Calculated properties

| Compound | Space group | Method | Resistivity at 300 K [μΩ cm] |
|---|---|---|---|
| Sc4NbRu5 | P4/mmm | r²SCAN | 7.0 |
| monoclinic Zr₆C₅O | C2/m | r²SCAN | 16.0 |
| Ru4Al3B2 | P4/mmm | r²SCAN | 17.0 |
| L12 Ni₃Cu | - | GGA-PBEsol | 2.3 |